First-principles data

ZrPd2 (I4/mmm, #139) | WC | volume: 16.8 Å^3/atom
IrAg7 (Fm-3m) | DFT-LDA (remark: without LO-TO splitting) | maximum zone-center phonon frequency (no LO-TO splitting): 229 cm^-1
SrMgCu2 (R3m, #160) | optPBE-vdW | ΔEf: -0.09 eV/atom
TaRu3AlZn (I4/mmm, #139) | MACE-MPA-0 (machine-learned potential) | polycrystalline shear modulus in the Voigt-Reuss-Hill approximation: 103.4 GPa | Hill-averaged Young's modulus: 265.0 GPa | ω_max(Γ) of the simulation cell: 288.2 cm^-1 | enthalpy of mixing ΔH_mix from the P4/mmm end members TaRu3Al2 and TaRu3Zn2: -4.702 meV atom⁻¹ | νH: 0.282 | polycrystalline longitudinal elastic wave velocity vl: 5.576 km s⁻¹
Sr2YAgSe4 (P2/m) | r2SCAN+D3(BJ) | orientationally averaged electronic relative permittivity εr,∞: 6.048 | orientationally averaged refractive index in the long-wavelength limit: 2.459
Ba4S3Te (Pmmm, #47) | MACE-MPA-0 (machine-learned potential) | ΔEf: -1.97 eV/atom
Al5NAsP2Sb (Cm, #8) | hybrid DFT (HSE06) | ΔEf: -0.56 eV/atom
Zn2Hg3Te5 (I-4m2, #119) | Stillinger-Weber (force field) | minimum optical phonon frequency ω_min at the Γ point (imaginary modes negative): 29.55 cm^-1
Cu2ZnI2Cl2 (Cmm2, #35) | DFT (PBEsol) | orientationally averaged electronic relative permittivity εr,∞: 5.044 | orientationally averaged refractive index in the long-wavelength limit: 2.246
Bi2S2Se (R-3m), +0.8% uniaxial strain along [1-100] | rVV10 (remark: without LO-TO splitting) | maximum zone-center phonon frequency (no LO-TO splitting): 240 cm^-1
Ca2SnO4 (Pbam), at 12 GPa | vdW-DF3-opt1 | calculated Eg (direct): 3.181 eV; vs observed: Ca2SnO4 (Pbam) at ambient pressure: band gap = 5.05 eV
PbZn3Se2Te2 (Amm2, #38) | DFT-LDA | directional harmonic mean hole mass ⟨1/mh*⟩⁻¹: 0.488 m0
Sr2RuGa (R3m, #160) | OFR2 | volume: 32.0 Å^3/atom
LuNiF6 (R-3, #148) | PBEsol+U | largest atomic spin magnetic moment: 2.375 μ_B
Ti5Ru (Cmmm, #65) | AM05 | DOS near EF (about ±0.2 eV): 1.278 states/eV per atom
TiAgF6 (P-1, #2), (001)-plane biaxial strain: +0.5% | hybrid DFT (HSE06) | minimum optical phonon frequency ω_min at the Γ point (imaginary modes negative): 51.08 cm^-1
Sn3Ge2C (I-4m2) | mBEEF | DOS near EF (about ±0.2 eV): 0.107 states/eV per atom
Hg4Zn3Se2Te5 (R3m, #160), (11-20)-plane biaxial strain: +2.4% | Stillinger-Weber (force field) (remark: without LO-TO splitting) | maximum zone-center phonon frequency (no LO-TO splitting): 290 cm^-1
Sb3AlSe2S2Te2 (Cm, #8) | rVV10 | ΔEf: -0.37 eV/atom
Ag2Au4In (Cm, #8) | hybrid DFT (HSE06) | calculated band gap: 0.00 eV
Bi2TiO5 (Cmc21, #36) | DFT (r2SCAN) (remark: without LO-TO splitting) | maximum zone-center phonon frequency (no LO-TO splitting): 866 cm^-1
Be4Te3Se (Amm2) | GFN1-xTB (tight binding) | volume: 21.5 Å^3/atom
Ga5AlSb6 (R3, #146) | MACE-MPA-0 (machine-learned potential) | ΔEf: -0.17 eV/atom
SrZnO2 (P3121, #152) | r2SCAN+D3(BJ) | minimum optical phonon frequency ω_min at the Γ point (imaginary modes negative): 46.17 cm^-1 | orientationally averaged electronic relative permittivity εr,∞: 3.638 | orientationally averaged refractive index in the long-wavelength limit: 1.907 | birefringence (ne − no): 0.005
GeBi4Te7 (P-3m1, #164), [1-100]–[0001] shear strain: +1.5% | GFN1-xTB (tight binding) | minimum optical phonon frequency ω_min at the Γ point (imaginary modes negative): -154.7 cm^-1
CaTi2Ir2 (I4/mmm, #139) | optB88-vdW | DOS near EF (about ±0.2 eV): 0.826 states/eV per atom
L12 TaCo3 | DFT (r2SCAN) (remark: without LO-TO splitting) | maximum zone-center phonon frequency (no LO-TO splitting): 278 cm^-1
MoTi3C4 (I4/mmm, #139) | rev-vdW-DF2 (remark: doubtful: it includes the strain energy of another functional's geometry) | ΔEf: -0.80 eV/atom
TbAgTe2 (P-421m) | DFT (r2SCAN) | magnetic moment per atom: 0.00 Bohr magnetons per atom
TiVMoPt (F-43m, #216) | DFT (r2SCAN) | DOS near EF (about ±0.2 eV): 1.059 states/eV per atom | mean Fermi velocity ⟨vF⟩: 2.520 10⁵ m/s | Drude ħω_p (rms average over x, y and z): 3.766 eV | product of resistivity and electron mean free path, averaged over directions: 10.47 10⁻¹⁶ Ω m²
KAgC2 (P42/mmc, #131) | DFT (PBEsol) | calculated band gap: 2.18 eV
Mg3Au4Sn (Im-3m) | PET-OMat-S (machine-learned potential) | volume: 19.0 Å^3/atom